DFT results

crystal & space group & system & theory & remark & ballistic conductance fraction at undercoordinated sites [%] \\
\hline
PtAl2 & Fm-3m & free-standing 0.76 nm diameter [110] nanowire, 11 atoms per repeat, as Al7Pt4, 300 K, current along the wire, by projection on atomic spheres & r²SCAN & magnetic here, unlike the bulk, perhaps spuriously; another spin state competes & 96.0 \\
Ni2Si & Pnma & free-standing 0.64 nm diameter [100] nanowire, 15 atoms per repeat, as Ni10Si5, 300 K, current along the wire, by projection on atomic spheres & r²SCAN & partly reconstructed from the ideal cut; magnetic here, unlike the bulk, perhaps spuriously; functionals differ widely on its moments & 92.0 \\